Simulation summary

formula; symmetry; case; functional; remark; result
Pd1 Ti1 Zr1(101); P4/mmm; film thickness 12.2 Å; DFT-LDA; -; DOS within ~0.2 eV of EF 1.019 states/eV per atom
Mo1 Si2 W1(110); P4mm; film thickness 13.4 Å; r2SCAN meta-GGA; -; DOS within ~0.2 eV of EF 0.419 states/eV per atom
Ti2Si; P63/mmc; (10-10) surface, 7.6 Å film; r2SCAN meta-GGA; -; surface energy per unit area 2.4 J/m2
Ag15 Pd1; P-6m2; Pdᵢ× defect, Ag-rich limit, 32-atom supercell; GGA-PBEsol; doubtful; defect formation enthalpy ΔHf 3.8 eV